Simulation summary

With DFT (r2SCAN), we obtain for La4Au3Sn (space group Pmm2) a DOS at E_F of 0.86 per eV per atom.

With r²SCAN+rVV10, we obtain for Ag3IrCl7 (space group #8) a DOS at E_F of 0.44 per eV per atom.